We ran r²SCAN on r²SCAN+rVV10 geometries on a surface Ir atom (bonded to 9 Ir, and to Cl of the adsorbate; 1.2 Å below the adsorbate-free surface's top heavy atom; one of 2 alike) beside reacted GaCl3 (split into Cl2Ga (on Ir) and Cl (on Ir)) on Ir(111), with a quarter layer of O in fcc hollows (2×2) (coverage 0.98 per nm²) (remark: other products may be lower) and found that its Bader charge of Ir (ground state) is 0.09 e, its Bader charge of Ir (with the core hole, counting its charge) is -0.08 e and its range of the initial-state Ir 4f7/2 shifts over the like atoms (highest less lowest) is 0.13 eV.
We ran r2SCAN on HfB2 (P6/mmm) (AlB2-type structure, in tension along [10-10], other stresses relaxed) and found that its true tensile stress (at 1% tensile strain) is 5.70 GPa, its true tensile stress (at 2.5% tensile strain) is 13.6 GPa, its true tensile stress (at 5% tensile strain) is 24.6 GPa, its true tensile stress (at 7.5% tensile strain) is 31.7 GPa, its true tensile stress (at 10% tensile strain) is 35.2 GPa and its true tensile stress (at 11.3% tensile strain) is 35.4 GPa.
When a Re–Cl defect pair (ReW–ClSe) in 2H-Se2W (P6_3/mmc, no. 194) (2H polytype, at the measured lattice, charge 0, atom: Se with 1 Re at 2.44 Å and 2 W at 2.52 Å, 2.4 Å from the defect) is calculated with r²SCAN ΔSCF (remark: such values missed their lab check, which had only other elements), the core-level Se 3d binding-energy shift (relative to the perfect crystal) is 0.14 eV, the initial-state part of the Se 3d shift (relative to the perfect crystal) is 0.13 eV and the final-state (screening) part of the Se 3d shift (relative to the perfect crystal) is 0.01 eV.
We ran B3LYP-D4/C-PCM on In-N hydrolysis TS in water, In(NH2)2(NH3)-NHIn(NH2)2(NH3) cluster model of InN (3 further explicit waters, in pure water, hydrolysis; at this point: In-N breaks) and found that its In-N distance (bond to the leaving group) is 3.050 Å and its magnitude of the imaginary frequency is 123 cm-1.
When a Ga atom (neighbours O at 1.78, 1.86, 1.89 and 1.95 Å; nearest metal Zn at 3.11 Å; 4.55 Å from the defect) at an O vacancy (charge +1; the missing O was bonded to 3 Ga; nearest metals Ga at 1.5 Å, Ga at 1.7 Å, Ga at 3.0 Å, Ga at 3.2 Å and Ga at 3.6 Å) in gallium zinc oxide (amorphous, 5 Ga per 1 Zn) is calculated with LAK on r²SCAN geometries (remark: not checked against measurements; a learned potential made the glass; the isotropic part lacks core polarization; this form is never the stable one in HSE06), the isotropic ⁶⁹Ga hyperfine coupling is 23.7 MHz, the principal ⁶⁹Ga hyperfine value (smallest in size) is 21.5 MHz, the principal ⁶⁹Ga hyperfine value (middle in size) is 21.6 MHz and the principal ⁶⁹Ga hyperfine value (largest in size) is 27.9 MHz.
We ran r²SCAN+rVV10 on the reaction O-H* + O-Ta(NtBu)(NMe2)2* → (O)2Ta(NtBu)(NMe2)* + HNMe2 (later ligand exchange; following O-H* + Ta(NtBu)(NMe2)3 → O-Ta(NtBu)(NMe2)2* + HNMe2; the grafted Ta is bonded to one O of the surface) on a-SiO2 at a surface coverage of 4.1 OH/nm² (simulation box cross-sectional area: 1.45 nm2) (remark: this method missed its lab check on barriers; may be largely strain; one patch of a glass that a learned potential made) and found that its activation barrier is 0.41 eV, its reverse barrier (from the adsorbed products) is 0.80 eV and its overall barrier (largest rise from any state to a later one, desorption included) is 0.80 eV.
We ran HISS on hydrogen interstitial (H_i) in amorphous In-Sn oxide with In:Sn = 9:1 (averaged over sites) (remark: a learned potential made the glass; not checked against measurements; leaves out levels buried in the valence band, so may be too shallow; some of its traps are shallow in r2SCAN, and may ionise in a larger cell) and found that its filled Kohn-Sham defect level relative to the conduction band minimum (charge -1, as a hydroxyl beside two trapped electrons) is -0.83 eV.
We ran RPBE on r²SCAN geometries on an Be atom occupying an Ti site in amorphous TiB2 (averaged over sites) (remark: not checked against measurements; a learned potential made the glass; some hops end in hardly any well; sites were chosen for an easy hop of the host's atom) and found that its barrier to hop into a neighbouring Ti vacancy is 0.46 eV.
We ran HISS + transition-state theory with r²SCAN prefactors on interstitial H in amorphous Ga-Zn oxide (Ga:Zn = 2:1) (mean over samples) (remark: a learned potential made the glass; the activation energy is too high, to judge by measurements) and found that its log10 of the defect's diffusivity in cm²/s (charge +1, at 100 °C) is -19.2 and its log10 of the defect's diffusivity in cm²/s (charge +1, at 200 °C) is -15.4.
We ran a mean-field microkinetic model on rev-vdW-DF2 (worse than guessing on published processes) on thermal ALD of Ni on Ni(111) from Ni(EtCp)2, then CH3CH2I, then H2 (doses: 10 Pa for 2 s then 100 Pa for 10 s then 100 Pa for 10 s, with 5 s purges) (remark: this model missed its lab check; the model has no sink for the precursor's carbon, so any that stays limits growth; no growth of Ni, with solid C favoured; that may be false, as this functional puts deposition too far uphill; not yet steady) and found that its net Ni growth per cycle (100 °C) is 0.0077 atoms/nm².
We ran a mean-field microkinetic model on RPBE//rev-vdW-DF2 (worse than guessing on published processes) on the thermal ALD cycle Co2(CO)8 → purge → SiH2I2 → purge for CoSi2 on the Co/Si-terminated (110) surface of CoSi2 (doses: 10 Pa for 2 s then 100 Pa for 10 s, with 5 s purges) (remark: this model missed its lab check; growth from the precursor alone may be false; the model has no sink for the precursor's carbon, so any that stays limits growth; no growth of CoSi2, with solid C favoured; that may be false, as this functional puts deposition too far uphill) and found that its net Co growth per cycle (200 °C) is 0.025 atoms/nm² and its net Si growth per cycle (200 °C) is 0.00 atoms/nm².
We ran r²SCAN-D4//ωB97X-D3(BJ) on the gas-phase protolysis WHCp2(OH) + H2O → WCp2(OH)2 + H2 (remark: the same calculation in ωB97M-V missed its lab check on activation energies) and found that its activation enthalpy at 298 K (from separated reactants, singlet path) is 159.3 kJ/mol.
When gaseous IrF4I2 is calculated with ωB97X-D3(BJ) (remark: a species has a lower, rearranged form), the dipole moment is 0.02 D.
We ran HSE06 on substitutional Co on the Si site (CoSi) in sinoite (N2OSi2) (charge -1, spin 2, about C1 symmetry, nucleus: Co with 1 O at 1.79 Å and 3 N at 1.88 Å, part of the defect and with the most spin) (remark: transition-metal guests' couplings missed their lab check; the orbital term is left out, and may be large) and found that its principal ⁵⁹Co hyperfine value (smallest in size) is -59.1 MHz, its principal ⁵⁹Co hyperfine value (middle in size) is -143 MHz, its principal ⁵⁹Co hyperfine value (largest in size) is -210 MHz and its core-polarization part of the isotropic ⁵⁹Co hyperfine coupling is -191 MHz.
We ran r²SCAN+rVV10 on an N atom (in C9H24N3Ti; bonded to 2 C and Ti; one of 2 alike) of reacted Ti(NEtMe)4 (split into C9H24N3Ti (on Si and Ti) and C3H8N (on Ti)) on bare TiSi2 (001) substrate (C54 phase) (adsorbed at a surface density of 0.64 × 10¹⁴ per cm²) (remark: the thin slab distorts; the surface is metastable, as it has a lower form; other products may be lower) and found that its shortest bond length N-C is 1.45 Å, its longest bond length N-C is 1.46 Å, its bond length N-Ti is 1.95 Å and its height above the adsorbate-free surface's top heavy atom is 3.4 Å.
We ran DD-r²SCAN on substitutional Ag on the Zn site (AgZn) in zinc-blende SZn (ground-state configuration in each charge state) (remark: not checked against measurements) and found that its transition level above valence band (+1/0) is 0.19 eV, its pressure coefficient of the transition level's height above the valence band (+1/0) is -11 meV/GPa and its pressure coefficient of the transition level's depth below the conduction band (+1/0) is 72 meV/GPa.
When an O atom (bonded to 3 In and 1 Zn at 2.04 to 2.32 Å) in a-InGaZnO (In:Ga:Zn = 2:1:3) (quenched, defect-free, sample ID 7) is calculated with HSE06 on r²SCAN geometries (remark: such values missed their lab check; a learned potential made the glass), the quadrupole coupling C_Q of ¹⁷O is 3.80 MHz.
When a Ga atom (bonded to 4 O; 3.51 Å from the defect) at interstitial H (charge -1; as H on metal; nearest metals Zn at 1.6 Å, Zn at 1.8 Å, Ga at 3.1 Å, Ga at 3.1 Å and Zn at 3.3 Å) in amorphous Ga-Zn oxide (Ga:Zn = 1:1) is calculated with LAK on r²SCAN geometries (remark: such values missed their lab check; a learned potential made the glass; usually not the lowest form at this charge), the quadrupole coupling C_Q of ⁷¹Ga is -17.4 MHz.
When the reaction Hf(MeCp)2* → Hf(MeCp)* + (MeCp)* on Si-terminated HfSi(210) (axes b < c < a) is calculated with harmonic transition-state theory on r²SCAN+rVV10//rev-vdW-DF2 (remark: the same calculation in rev-vdW-DF2 missed its lab check on barriers), the log10 of the forward rate constant in s⁻¹ (200 °C) is 4.1, the log10 of the forward rate constant in s⁻¹ (300 °C) is 5.7, the log10 of the forward rate constant in s⁻¹ (400 °C) is 6.8 and the log10 of the backward rate constant in s⁻¹ (300 °C, per site at unit coverages) is 4.5.
When P in-diffusion at hexagonal MoSi2(10-11) with Si termination (P coverage 1.4 atoms/nm², from the most stable surface site to the most stable subsurface site up to 2.15 Å deep) is calculated with r²SCAN+rVV10 on rescaled rev-vdW-DF2 geometries (remark: not checked against measurements; the saddle leads to a state with a displaced host atom), the overall barrier (without zero-point energy) is 4.84 eV.
When gaseous SnMe(SiH3) (name: methyl(silyl)tin) is calculated with binary-encounter-Bethe (BEB) theory on G0W0 levels//ωB97X-D3(BJ) (remark: not checked against measurements), the total electron-impact ionization cross section at 70 eV is 13.1 Å², the total electron-impact ionization cross section at 100 eV is 12.0 Å², the total electron-impact ionization cross section at 200 eV is 8.67 Å², the total electron-impact ionization cross section at 500 eV is 4.75 Å² and the total electron-impact ionization cross section at 1000 eV is 2.80 Å².
We ran r²SCAN on HSE06 geometries on Ge on Al's site next to Si on Al's site in α-Al2O3 (R-3c) (charge -1, spin 1/2, about C3 symmetry, nucleus: Al with 6 O at 1.81 to 1.99 Å, 4.09 Å from the atom with the most spin, mean of 3 alike) (remark: this charge is never the stable one; the isotropic part lacks core polarization) and found that its isotropic ²⁷Al hyperfine coupling a is 1.89 MHz and its axial ²⁷Al hyperfine coupling b (A∥ = a + 2b) is 0.31 MHz.
We ran r²SCAN+rVV10 on a single W adatom on the Al_0.75Ta_0.25 top layer of Al(111) (remark: this method missed its lab check on metal adatoms; the added element's arrangement is assumed; one such structure, met by chance) and found that its adsorption energy from the free atom, once it has entered or rearranged the surface is -6.803 eV.
When F on O's site in amorphous In-Ga-Zn oxide (In:Ga:Zn = 1:4:1) (at an O site originally bonded to Ga at 1.82 Å, Ga at 2.03 Å, Ga at 2.18 Å, In at 2.34 Å) is calculated with HSE06 (remark: a learned potential made the glass; not checked against measurements; one site in one model), the reaction energy of filling the O vacancy (negative if favourable) (from ½F2, charge 0 when empty and +1 when filled, Fermi level at the conduction band minimum) is -4.10 eV and the reaction energy of filling the O vacancy (negative if favourable) (from ½F2, charge +2 when empty and +1 when filled, Fermi level at the conduction band minimum) is -4.72 eV.